DFT results

## Cs2HgBr (space group Cmcm, orthorhombic), (001) surface plane, 10.3 Å film
PET-MAD-S 1.6 (machine-learned potential) results
surface energy: 0.2 J/m²

## Ag9BS6 (space group P1, triclinic), neutral boron antisite on the sulfur site (BS) (site 3 of 6), 32-atom cell, from the pure elements
PET-OMat-S+D3(BJ) (machine-learned potential) results
defect formation energy: 2.7 eV

## Ti12AgIn3 (space group P4/mmm), Si substituting for In (site 2 of 2), 1 in 6
vdW-DF-C09 results
density of states within about 0.4 eV of the Fermi level: 1.325 states/eV per atom

## Rb2HfF6 (space group P-3m1), Ca substituting for Rb, 1 in 6
r²SCAN results
net spin moment of the cell: 1 μB
largest spin moment on one atom: 0.091 μB

## Co2Al3Si (space group Fd-3m, cubic), palladium-for-cobalt substitution (PdCo), 1 in 8
PBEsol results
substitution energy: 0.6 eV

## Cu2ZnSnS4 (space group I-42m), Be substituting for Sn, 1 in 4
r²SCAN results
lattice constant a: 5.307 Å
lattice constant c: 10.87 Å
mean distance from the doped site to its 4 nearest neighbours: 2.146 Å
change in volume per atom: -3.399 %

## Tl2Pd3Se4 (space group Fmmm, orthorhombic), indium-for-thallium substitution (InTl), 1 in 8
PBEsol results
substitution energy: 0.3 eV

## Ca3AsP2 (space group P-62m, hexagonal), silicon-for-arsenic substitution (SiAs), 1 in 6
r²SCAN results
substitution energy: 2.1 eV

## Y3Sc3In2N8 (space group Pm, monoclinic), neutral vacancy on the indium sublattice (VIn) (site 2 of 2), 32-atom cell
PBEsol results
remark: doubtful: the moment doesn't fit the electron count, so bands are partly filled on this k-mesh
net spin moment of the cell: 1.169 μB
largest spin moment on one atom: 0.201 μB

## eldfellite (NaFeS2O8), cobalt-for-iron substitution (CoFe), 1 in 4
PBEsol results
remark: not the ground state
substitution energy: 1.2 eV

## Na2TlPS4 (space group I-42m, tetragonal), (100) surface plane, 3.5 Å film
SOGGA results
remark: doubtful: it includes the strain energy of another functional's geometry
surface energy: 0.3 J/m²

## BaY3Ru (space group P63/mmc, hexagonal), neutral vacancy on the barium sublattice (VBa), 30-atom cell, from the pure elements
PBEsol results
defect formation energy: 1.6 eV

## Zr3Ru2Si4 (space group C2/m), neutral Si vacancy (9-fold site), 27-atom cell
r2SCAN+rVV10 results
density of states within about 0.4 eV of the Fermi level: 0.501 states/eV per atom

## Hf4PdPtNi2Si4 (space group Pm, monoclinic)
r²SCAN results
transverse speed of sound in a polycrystal: 2.822 km/s
elastic Debye temperature: 363.1 K

## tetragonal zircon BiVO4 (space group I41/amd), Nb substituting for V, 1 in 6
HSE06 results
computed widest gap near the Fermi level: 3.468 eV
computed gap between filled and empty levels: 3.468 eV

## Ti6N2O (space group P-31m, trigonal), neutral vacancy on the nitrogen sublattice (VN), 27-atom cell
HSE06 results
density of states within about 0.4 eV of the Fermi level: 0.412 states/eV per atom

## Ta3GeN (space group Cmcm, orthorhombic), neutral vacancy on the tantalum sublattice (VTa) (17-fold site), 30-atom cell, from the pure elements
PBEsol results
defect formation energy: 1.9 eV

## CoPt2Ni (space group I4/mmm), (100) surface, 3.8 Å film
r2SCAN+rVV10 results
remark: doubtful: it includes the strain energy of another functional's geometry
surface energy: 2.5 J/m²

## HfPd8Al2 (space group Immm)
MACE-MPA-0 (machine-learned potential) results
energy of formation: -0.7 eV per atom

## NbMnRuIr (space group F-43m, cubic)
PBEsol results
density of states within about 0.2 eV of the Fermi level: 0.409 states/eV per atom
mean Fermi velocity: 4.041 10⁵ m/s
spin polarisation near the Fermi level: 29.31 %
shear modulus (Hill average): 95.17 GPa
Young's modulus (Hill average): 252.8 GPa
elastic constant C11: 323.4 GPa

## Ba2Lu2O5 (space group P4/mmm, tetragonal), chlorine-for-oxygen substitution (ClO) (6-fold site), 1 in 20
DD-PBE0 results
remark: doubtful
computed widest gap near the Fermi level: 2.096 eV
net spin moment of the cell: 1 μB

## K3H2F (space group I4/mmm, tetragonal), neutral vacancy on the hydrogen sublattice (VH), 30-atom cell
r2SCAN+rVV10 results
net spin moment of the cell: 1 μB
largest spin moment on one atom: 0.022 μB

## ZrV2Mn (space group Immm, orthorhombic)
r²SCAN results
bulk modulus: 167 GPa

## mercuric bromide (HgBr2) (space group P-3m1, trigonal), neutral copper interstitial (Cu_i), 27-atom cell
r2SCAN+D3(BJ) results
largest shift of a host atom: 1.100 Å

## NaSrRhF6 (space group P312), neutral F vacancy, 27-atom cell
PBEsol+DMFT results
largest lasting moment of a d shell in the paramagnet: 0.933 μB
largest instantaneous moment of a d shell: 1.096 μB

## BaMgAuSiGe (space group C2221, orthorhombic)
MS2 results
computed band gap: 0.0 eV

## CaLa2Si2 (space group P4/mbm, tetragonal), zinc-for-silicon substitution (ZnSi), 1 in 12
HSE06 results
density of states within about 0.4 eV of the Fermi level: 0.408 states/eV per atom

## CoAu3Al6 (space group P3m1), Cd substituting for Au (next to 7 Al), 1 in 12
PET-OMat-S (machine-learned potential) results
substitution energy: 1.9 eV

## Nb12SeS3 (space group Fm-3)
MS-PBEl results
density of states within about 0.4 eV of the Fermi level: 0.540 states/eV per atom

## Ti3Co2Cu (space group P-3m1, trigonal), (10-10) surface plane, 7.2 Å film
EAM (force field) results
surface energy: 1.9 J/m²

## HfTa2Nb2C5 (space group C2/m, monoclinic), neutral native carbon interstitial (C_i), 30-atom cell, from the pure elements
r2SCAN+SOC results
remark: doubtful: it includes the strain energy of another functional's geometry
defect formation energy: 5.0 eV

## PuH3 (space group P63/mmc), C substituting for H (9-fold site), 5.56% C
HSE06 results
remark: not the ground state
density of states within about 0.4 eV of the Fermi level: 0.018 states/eV per atom
net spin moment of the cell: 27 μB
largest spin moment on one atom: 4.146 μB